{"compound": "Ba2ZnReO6", "space_group": "Fm-3m", "method": "DFT (r2SCAN)", "bulk modulus [GPa]": 143}